Calculated properties

Within HSE03, a (11-20)-oriented InGaAl3P5 surface (R3m, #160) (slab thickness = 7.8 Å) is found to have an ionisation energy of 5.90 eV.

Within TASK, a (11-20)-oriented Mg2Pb3S3Se2 surface (R3m, #160) (slab thickness = 4.0 Å) is found to have an ionisation energy of 5.45 eV.

The (001) surface of Rb2SrSnTe4 (I-42m) (11.9 Å film) was studied in PBEsol+D3(BJ), where its ionisation energy equals 4.85 eV.

a (010)-oriented Hf2Se3 surface (P21/m, #11) (slab thickness = 11.0 Å) was studied in HSE06, where its ionisation energy equals 4.37 eV.

Within r²SCAN, a (110)-oriented GaNbO4 surface (I41md, #109) (slab thickness = 9.3 Å) is found to have an ionisation energy of 8.21 eV.

a (001)-oriented RbNa2AuO2 surface (Pnnm, #58) (slab thickness = 10.1 Å) was studied in PBEsol, where its ionisation energy equals 3.07 eV.

Within HSE06+D3, a freestanding sheet of BiSF (P3m1, #156) (3L) (remark: doubtful) is found to have an ionisation energy of 7.59 eV.

Within r²SCAN, a (010)-oriented La2WN4 surface (Fddd, #70) (slab thickness = 13.3 Å) is found to have an ionisation energy of 4.26 eV.

a (11-20)-oriented Cd3Zn2S2Se3 surface (R3m, #160) (slab thickness = 6.1 Å) was studied in optPBE-vdW, where its ionisation energy equals 5.93 eV.

a (100)-oriented GeSi3 surface (Pmmn, #59) (H-terminated 11.7 Å slab) was studied in r²SCAN, where its ionisation energy equals 4.71 eV.

A freestanding sheet of Bi3Sb3S2Te7 (P1, #1) (1 layer thick) was studied in HSE06+D3 (remark: doubtful), where its ionisation energy equals 5.49 eV.

a (100)-oriented Li4CuNBr2 surface (Immm, #71) (slab thickness = 3.6 Å) was studied in WC, where its ionisation energy equals 4.19 eV.

The (110) surface of BaMgGe (P213) (15.3 Å film) was studied in HSE12s, where its ionisation energy equals 2.52 eV.

Within LDA, a (101)-oriented Rb2PdBr4Cl2 surface (I4/mmm, #139) (slab thickness = 17.6 Å) is found to have an ionisation energy of 6.26 eV.

Within optB88-vdW, a (010)-oriented InGa2P2Sb surface (Imm2, #44) (slab thickness = 10.3 Å) is found to have an ionisation energy of 4.44 eV.

A sheet of PbZnTe2 (P3m1) (2 layers) was studied in LDA (remark: doubtful), where its ionisation energy equals 5.19 eV.

Within PBEsol, a (11-20)-oriented Ba2Zn2O2SeTe surface (P3m1, #156) (slab thickness = 4.2 Å) is found to have an ionisation energy of 4.40 eV.

The (001) surface of monoclinic GeO2 (P21/c) (9.6 Å film) was studied in HSE06, where its ionisation energy equals 8.78 eV.

Within HLE16, a (010)-oriented BaCuBiTe3 surface (P21/m, #11) (slab thickness = 4.4 Å) is found to have an ionisation energy of 5.64 eV.

Within HSEsol, a freestanding sheet of SnH2F2 (P21, #4) (1 layer thick) is found to have an ionisation energy of 6.77 eV.

Within HISS, a (10-10)-oriented beta-SrCN2 surface (slab thickness = 3.4 Å) is found to have an ionisation energy of 4.91 eV.

A freestanding sheet of SiBiTe3 (P-31m, #162) (2L) was studied in rVV10, where its ionisation energy equals 5.22 eV.

Within HISS+SOC, a (100)-oriented FrCuO surface (Cmcm, #63) (slab thickness = 9.1 Å) is found to have an ionisation energy of 3.44 eV.

a (100)-oriented Al2BAs3 surface (Imm2, #44) (slab thickness = 11.2 Å) was studied in MS-B86bl, where its ionisation energy equals 5.21 eV.